{"compound": "Bi2MnEr6", "space_group": "P-62m, hexagonal", "method": "DFT-r2SCAN", "E_form [eV atom⁻¹]": -0.55}
{"compound": "Sn6CuLa2", "space_group": "Amm2, orthorhombic", "method": "DFT-r2SCAN", "E_form [eV atom⁻¹]": -0.53}
{"compound": "W5Li7O16", "space_group": "P1, triclinic", "method": "r2SCAN+U", "E_form [eV atom⁻¹]": -2.23}
{"compound": "CaPtSi3", "space_group": "I4mm", "method": "DFT-r2SCAN", "E_form [eV atom⁻¹]": -0.68}
{"compound": "AlV2", "space_group": "Fmmm, orthorhombic", "method": "DFT-r2SCAN", "E_form [eV atom⁻¹]": -0.18}
{"compound": "MnPbF6", "space_group": "Fm-3m, cubic", "method": "DFT-r2SCAN", "E_form [eV atom⁻¹]": -2.65}
{"compound": "CrB-type LaGa", "space_group": "Cmcm", "method": "DFT-r2SCAN", "E_form [eV atom⁻¹]": -0.69}
{"compound": "GeSi2As3", "space_group": "C2/m, monoclinic", "method": "rev-vdW-DF2", "E_form [eV atom⁻¹]": -0.06}
{"compound": "KCu2NbS4", "space_group": "Ama2", "method": "r2SCANh", "E_form [eV atom⁻¹]": -1.03}
{"compound": "In5La", "space_group": "Cmmm, orthorhombic", "method": "DFT-r2SCAN", "E_form [eV atom⁻¹]": -0.36}
{"compound": "AlGa3Ni4", "space_group": "R3, rhombohedral", "system": "nonmagnetic calculation", "method": "DFT-r2SCAN", "E_form [eV atom⁻¹]": -0.46}
{"compound": "V5Ga2C3", "space_group": "R-3m", "method": "DFT-r2SCAN", "E_form [eV atom⁻¹]": -0.60}
{"compound": "BiGeTe3", "space_group": "R-3, rhombohedral", "method": "r2SCAN+rVV10", "E_form [eV atom⁻¹]": -0.19}
{"compound": "SnPd5Mn2", "space_group": "Pbam, orthorhombic", "method": "DFT-r2SCAN", "E_form [eV atom⁻¹]": -0.52}
{"compound": "Pt4Th3", "space_group": "R-3, rhombohedral", "method": "DFT-r2SCAN", "E_form [eV atom⁻¹]": -1.31}
{"compound": "NaFeO2", "space_group": "P41212", "method": "r2SCAN+U", "E_form [eV atom⁻¹]": -1.79, "experiment": "Na2Fe2O4 (phase not stated): formation enthalpy -1330.5 kJ/mol (298 K)"}
{"compound": "SrZn2N2", "space_group": "P-3m1", "method": "DFT-r2SCAN", "E_form [eV atom⁻¹]": -0.43}
{"compound": "wurtzite-derived WZn3N4", "method": "r2SCANh", "E_form [eV atom⁻¹]": -0.42}
{"compound": "Tl3BS3", "space_group": "P2_1/m, monoclinic", "method": "r2SCAN+rVV10", "E_form [eV atom⁻¹]": -0.51}
{"compound": "SbTeSe3", "space_group": "P21/m", "method": "vdW-DF-cx", "E_form [eV atom⁻¹]": -0.04}
{"compound": "VTaO5", "space_group": "Pnma, orthorhombic", "method": "DFT-r2SCAN", "E_form [eV atom⁻¹]": -2.83}
{"compound": "Na2KBO3", "space_group": "Pmmn, orthorhombic", "method": "DFT-r2SCAN", "E_form [eV atom⁻¹]": -2.15}
{"compound": "Rb6Na2MnW6O24·12H2O", "space_group": "R-3m", "method": "r2SCAN+U+rVV10", "E_form [eV atom⁻¹]": -1.70}
{"compound": "B1 baria", "method": "DFT-r2SCAN", "E_form [eV atom⁻¹]": -2.77, "experiment": "formation enthalpy -553.5 kJ/mol (NaCl type, 298 K)"}
{"compound": "MoCaSr2O6", "space_group": "P2_1/c, monoclinic", "method": "DFT-r2SCAN", "E_form [eV atom⁻¹]": -2.93}
{"compound": "PbCaN2", "space_group": "P-4m2, tetragonal", "system": "nonmagnetic calculation", "method": "DFT-r2SCAN", "E_form [eV atom⁻¹]": -0.04}
{"compound": "CoCsF6", "space_group": "R-3m, rhombohedral", "method": "DFT-HSE06", "E_form [eV atom⁻¹]": -1.89}
{"compound": "K6Si2OS6", "space_group": "P21/c", "method": "DFT-r2SCAN", "E_form [eV atom⁻¹]": -1.55}
{"compound": "cadmium tin diphosphide chalcopyrite", "method": "r2SCAN+rVV10", "E_form [eV atom⁻¹]": -0.16, "experiment": "formation enthalpy -89.8 kJ/mol"}
{"compound": "MoCu2O4", "space_group": "Fddd, orthorhombic", "method": "r2SCAN+U+rVV10", "E_form [eV atom⁻¹]": -1.23}
{"compound": "LuB2C", "space_group": "Pbam", "method": "DFT-r2SCAN", "E_form [eV atom⁻¹]": -0.62}
{"compound": "NbVCl6", "space_group": "P2/m", "method": "r2SCAN+U+rVV10", "E_form [eV atom⁻¹]": -1.53}